Compound & Symmetry & Case & Theory & Result \\
\hline
RhO2 & P42/mnm & (001) surface, 7.8 Å film & PBE & avg. NN distance r$_{NN}$ 1.916 Å; z$_{max}$ − z$_{min}$ of the slab's atomic positions 6.305 Å; shortest nearest-neighbor distance 1.883 Å \\
nevskite (BiSe) & - & neutral Bi on the Se site (Bi$_{\mathrm{Se}}$) (site 3 of 3), 36 atoms per supercell & PBE+D3(BJ) & average outward displacement of the defect's nearest neighbors 0.015 Å; largest displacement of a host atom 0.123 Å \\